DFT results

## WRb<sub>2</sub>O<sub>2</sub>F<sub>4</sub> (Cm)
r2SCAN meta-GGA results
bulk modulus B<sub>0</sub>: 29 GPa

## Rb2AgI (P4/mmm)
r2SCAN+rVV10 results
bulk modulus B<sub>0</sub>: 11 GPa

## MoAlO<sub>3</sub> (P6<sub>3</sub>/mmc)
r2SCAN+U results
bulk modulus B<sub>0</sub>: 217 GPa

## La<sub>4</sub>CON<sub>2</sub> (I4/mmm)
DFT (PBEsol) results
bulk modulus B<sub>0</sub>: 94 GPa

## InCs<sub>2</sub>Sb<sub>2</sub> (Cmcm)
r2SCAN+rVV10 results
bulk modulus B<sub>0</sub>: 13 GPa

## ZnGe<sub>2</sub>Se (R3m)
r2SCAN meta-GGA results
bulk modulus B<sub>0</sub>: 65 GPa

## In<sub>6</sub>S<sub>7</sub> (P2<sub>1</sub>/m)
r2SCAN meta-GGA results
bulk modulus B<sub>0</sub>: 44 GPa

## Nb<sub>2</sub>Zr (P-3m1)
r2SCAN+rVV10 results
bulk modulus B<sub>0</sub>: 140 GPa

## In<sub>2</sub>AsP (I-42d)
r2SCAN+rVV10 results
bulk modulus B<sub>0</sub>: 65 GPa

## layered α-AlLiO<sub>2</sub>
r2SCAN+rVV10 results
bulk modulus B<sub>0</sub>: 159 GPa

## CuLu<sub>2</sub>KO<sub>4</sub> (P-3m1)
r2SCAN meta-GGA results
bulk modulus B<sub>0</sub>: 108 GPa

## Nb<sub>9</sub>TaSc<sub>10</sub>O<sub>40</sub> (P2)
r2SCAN meta-GGA results
bulk modulus B<sub>0</sub>: 181 GPa